Calculated properties

[r2SCAN+rVV10] bilayer Cu2WS4: out-of-plane interlayer stiffness = 53.9 GPa/nm, shear stiffness = 24.4 GPa/nm, interlayer distance between facing atomic planes = 2.50 angstrom
[r2SCAN+rVV10 with HSE06 band edges] P6/mmm TaB2(10-11) deposited on Fddd RuGa2(111), coincidence cell 2 (remark: this method failed a lab check: a barrier's change between two metals on one substrate): Schottky barrier Φn = 0.888 eV, Schottky barrier Φp = -0.299 eV